Simulation summary

Task: estimate the r2SCAN result for Au3Sn2Pb (R32).
Answer: minimum optical phonon frequency ω_min at the Γ point (imaginary modes negative) 32.55 cm-1

Task: estimate the MACE-MPA-0 (machine-learned potential) result for PbB₂GeO₆ (R3̄).
Answer: minimum optical phonon frequency ω_min at the Γ point (imaginary modes negative) 78.29 cm-1

Q: What does HSE06 give for Ca₄OS₃ (Pmn2₁) (sheared by +2.4% between the [100] and [010] axes)?
A: The minimum optical phonon frequency ω_min at the Γ point (imaginary modes negative) is 48.43 cm-1.

Task: estimate the HSE06 result for InBiO2 (P63/mmc).
Answer: minimum optical phonon frequency ω_min at the Γ point (imaginary modes negative) 36.90 cm-1

Task: estimate the PBEsol result for AgNbSe₃ (Cmcm).
Answer: minimum optical phonon frequency ω_min at the Γ point (imaginary modes negative) 23.47 cm-1

Q: What does HSE06 give for Ti₂PdPtZn₂In₂ (P4̄m2)?
A: The minimum optical phonon frequency ω_min at the Γ point (imaginary modes negative) is -27.41 cm-1.

Task: estimate the SevenNet-l3i5 (machine-learned potential) result for CdZrIrNi (F-43m).
Answer: minimum optical phonon frequency ω_min at the Γ point (imaginary modes negative) 95.48 cm-1

Task: estimate the r2SCAN result for K3LuBrCl5 (P1) (on the lattice of Rb3LuBrCl5).
Answer: minimum optical phonon frequency ω_min at the Γ point (imaginary modes negative) 41.63 cm-1, direction-averaged optical dielectric constant 2.338 and zero-frequency electronic refractive index (directional average) 1.529

Q: What does r2SCAN give for AlGa₂PAs₂ (I4̄m2) (+3% uniaxial deformation along [100])?
A: The minimum optical phonon frequency ω_min at the Γ point (imaginary modes negative) is 88.94 cm-1, the direction-averaged optical dielectric constant is 9.798 and the zero-frequency electronic refractive index (directional average) is 3.130.

Q: What does r²SCAN+D3(BJ)-ATM give for Rb₂NaTa₃O₉ (P3̄m1) (constrained to the K₂NaTa₃O₉ lattice)?
A: The minimum optical phonon frequency ω_min at the Γ point (imaginary modes negative) is 23.37 cm-1, the direction-averaged optical dielectric constant is 4.952, the zero-frequency electronic refractive index (directional average) is 2.225 and the double refraction (ne − no) is -0.003.

When Bi2O3 (P21/c) is measured, the refractive index is 2.45 (at 589 nm).
Task: estimate the r2SCAN result for tetragonal β-bismuth oxide.
Answer: minimum optical phonon frequency ω_min at the Γ point (imaginary modes negative) 29.76 cm-1, direction-averaged optical dielectric constant 5.717, zero-frequency electronic refractive index (directional average) 2.391 and double refraction (ne − no) 0.028

Q: What does PET-OMAD-S (machine-learned potential) give for FeNi₃Al₄ (P4/mmm)?
A: The minimum optical phonon frequency ω_min at the Γ point (imaginary modes negative) is 121.4 cm-1.

Q: What does PET-MAD-S 1.6 (machine-learned potential) give for ordered Mg₀.₂₅Zn₀.₇₅Te (R3m)?
A: The minimum optical phonon frequency ω_min at the Γ point (imaginary modes negative) is 31.42 cm-1.

Q: What does LDA give for CdO (R3m)?
A: The minimum optical phonon frequency ω_min at the Γ point (imaginary modes negative) is 42.26 cm-1.

Q: What does PET-OMat-S (machine-learned potential) give for La5Ag (P4/mmm) (+3% biaxial strain in the (110) plane)?
A: The minimum optical phonon frequency ω_min at the Γ point (imaginary modes negative) is 37.57 cm-1.

Q: What does EAM (force field) give for Ta3Ni (Pm-3n)?
A: The minimum optical phonon frequency ω_min at the Γ point (imaginary modes negative) is 39.00 cm-1.

Task: estimate the r²SCAN+D3(BJ) result for BiGaSb₂S₆ (R3m) (constrained to the BiInSb₂S₆ lattice).
Answer: minimum optical phonon frequency ω_min at the Γ point (imaginary modes negative) -54.26 cm-1

Q: What does HISS give for ordered MgSe₀.₄Te₀.₆ (I4̄m2)?
A: The minimum optical phonon frequency ω_min at the Γ point (imaginary modes negative) is 42.97 cm-1.

Q: What does PBEsol give for GaBiO₄ (Cmmm) (sheared by +6.75% between the [100] and [001] axes) (remark: doubtful)?
A: The minimum optical phonon frequency ω_min at the Γ point (imaginary modes negative) is 85.06 cm-1.

Q: What does HSE06 give for Nb₂Pt (I4/mcm)?
A: The minimum optical phonon frequency ω_min at the Γ point (imaginary modes negative) is 97.40 cm-1.

Task: estimate the PET-OMAD-S (machine-learned potential) result for MgRuPdIn (F4̄3m).
Answer: minimum optical phonon frequency ω_min at the Γ point (imaginary modes negative) 153.1 cm-1

Q: What does MACE-MPA-0 (machine-learned potential) give for W₂NbMo₅ (C2/m)?
A: The minimum optical phonon frequency ω_min at the Γ point (imaginary modes negative) is 130.5 cm-1.

Q: What does MACE-MPA-0 (machine-learned potential) give for half-Heusler TiIrAs?
A: The minimum optical phonon frequency ω_min at the Γ point (imaginary modes negative) is 171.0 cm-1.

Task: estimate the PBEsol result for La₆Cu₃Ni (Amm2) (ε = +1% along [010], all other strain components zero).
Answer: minimum optical phonon frequency ω_min at the Γ point (imaginary modes negative) -34.18 cm-1